PBEsol ΔSCF on r²SCAN+rVV10 geometries predicts that a C atom (in C6H15O3Si; bonded to 2 H, O and C; one of 3 alike) of reacted Si(OEt)4 (split into C6H15O3Si (on Al and Ru) and C2H5O (on Al and Ru)) on clean (110)-oriented RuAl surface (coverage 1.00 per nm²) (remark: its lab check passed, but had no case like this; other products may be lower) has a core-level C 1s binding energy (from the Fermi level, calibrated to one measured line) of 286.59 eV. r²SCAN ΔSCF on r²SCAN+rVV10 geometries predicts that a C atom (bonded to 3 H and C; one of 2 alike) of intact adsorbed SiMe3(NEt2) on uncovered (0001) face of ruthenium (coverage 0.99 per nm²) (remark: not checked against measurements; the hole is probably overscreened in this small cell; a charge-transfer final state, so the main line may lie higher) has a core-level C 1s binding-energy shift (relative to C bonded to 3 H and C in gaseous SiMe3(NEt2), after adding the adsorbate-free surface's work function) of 0.21 eV and a final-state (screening) part of the C 1s shift (relative to C bonded to 3 H and C in gaseous SiMe3(NEt2), after adding the adsorbate-free surface's work function) of -1.78 eV. LDA + Kubo-Greenwood on PBEsol geometries predicts that randomly distributed substitutional B on Si sites in orthorhombic nickel monosilicide (NiSi) in Pnma (6.2 per 100 lattice sites, or 12% of the Si sites, atoms at rest, averaged over directions) (remark: not checked against measurements; the extrapolation to zero broadening is over 20% unsure; a cell changed shape, which a film might not allow) has a residual resistivity of 18.9 μΩ cm and a residual resistivity per defect concentration of 3.0 μΩ cm per % of sites. harmonic transition-state theory on r²SCAN+rVV10//rev-vdW-DF2 predicts that the surface reaction CCHCHCCHCHC(ads) + O(ads) → CCHCHCCHCC(ads) + OH(ads) on Rh(211) (remark: the same calculation in rev-vdW-DF2 missed its lab check on barriers; the slab's lower magnetic state isn't used) has a log10 of the forward rate constant in s⁻¹ (200 °C, per site at unit coverages) of -0.8, a log10 of the forward rate constant in s⁻¹ (300 °C, per site at unit coverages) of 1.6, a log10 of the forward rate constant in s⁻¹ (400 °C, per site at unit coverages) of 3.3 and a log10 of the backward rate constant in s⁻¹ (300 °C, per site at unit coverages) of 4.2. RPBE ΔSCF on r²SCAN+rVV10 geometries gives a surface W atom (bonded to 10 W, and to 2 O of the adsorbate; 0.1 Å above the adsorbate-free surface's top heavy atom; one of 2 alike) beside reacted O3 (split into 3 × O (on W)) on uncovered (110) face of tungsten (coverage 0.88 per nm²) (remark: its lab check passed, but had no case like this; other products may be lower) a core-level W 4f7/2 binding energy (from the Fermi level, calibrated to one measured line) of 31.61 eV and a core-level W 4f7/2 binding-energy shift (relative to the substrate's own line) of 0.22 eV. r²SCAN+rVV10 predicts that the reaction Si-H* + MoOF4 → Si-(MoOF4·H)* on Si(100)-(2×1), with one H on each dimer atom (1.18 nm² cell) (remark: not checked against measurements) has a reaction energy (from the separated reactants to the adsorbed products) of 0.03 eV. harmonic transition-state theory on r²SCAN+rVV10//rev-vdW-DF2 gives the reaction Mo(PhEt)2* + O* → Mo(cyclo[C(CHCH3)CHCHCHCHCH])(PhEt)* + OH* on Mo(111) (PhEt: ethylbenzene) (remark: the same calculation in rev-vdW-DF2 missed its lab check on barriers) a log10 of the backward rate constant in s⁻¹ (300 °C, per site at unit coverages) of -19.3. scalar-relativistic MP2 predicts that a homonuclear pair of neutral germanium atoms in isolation (lowest electronic state found, relative to the separate atoms) (remark: not checked against measurements) has an interaction energy (1.3 Å apart) of 23.78 eV, an interaction energy (1.4 Å apart) of 14.23 eV, an interaction energy (1.5 Å apart) of 7.965 eV, an interaction energy (1.6 Å apart) of 3.869 eV, an interaction energy (1.8 Å apart) of -0.414 eV and an interaction energy (2 Å apart) of -2.100 eV. hybrid DFT (HSE06) gives an N dangling bond (backed by two Al and one Ga) near the interface of Si3N4 on the polar faces of Al0.25Ga0.75N (0.8 Å into the Al0.25Ga0.75N from interface 2, the N face, (000-1), of Al0.25Ga0.75N against Si3N4, total charge +1, reaction: N-H + H on an anion → bare N + H2) (remark: one path at one site in one model; not checked against measurements) an energy of the initial state relative to the neutral dangling bond alone, H2 in the gas and a hole at the valence edge of Al0.25Ga0.75N of -5.99 eV. DFT (r2SCAN) predicts that the N self-interstitial (N$_{i}$) in zinc blende boron nitride (in its lowest form at each charge) (remark: not checked against measurements) has a relaxation volume (charge +1, Fermi level at the valence band top) of 10.6 Å³, a relaxation volume (charge +1, Fermi level at the conduction band bottom) of 11.1 Å³, a slope of the formation energy with tensile biaxial strain in the (001) plane (charge +1, Fermi level at the valence band top, minimum over orientations) of -516 meV/%, a slope of the formation energy with tensile biaxial strain in the (001) plane (charge +1, Fermi level at the valence band top, maximum over orientations) of -190 meV/%, a slope of the formation energy with tensile strain under uniaxial stress along [110] (charge +1, Fermi level at the valence band top, minimum over orientations) of -260 meV/% and a slope of the formation energy with tensile strain under uniaxial stress along [110] (charge +1, Fermi level at the valence band top, maximum over orientations) of -96 meV/%. rev-vdW-DF2 predicts that dissociation of adsorbed SiHF$_3$ into SiHF$_2$* and F* on Si-terminated t-WSi$_2$(112) (tetragonal) (remark: not checked against measurements) has a reaction energy (each species adsorbed separately) of -0.88 eV. DFT (r2SCAN) gives Ru on Hf's site in monoclinic HfO2 in P21/c (net spin 0 μB at charge -2 and 1 μB at charge -3) (remark: a lower electronic state was found; one charge is never the lowest (negative U); the carrier changes its orbital on the way; one vibration describes it poorly; from an extrapolated curve; such barriers missed their lab check, and real ones can be far lower) a classical capture barrier from the configuration-coordinate curves (electron capture at charge -2) of 1.13 eV and a Marcus capture barrier (electron capture at charge -2) of 0.47 eV.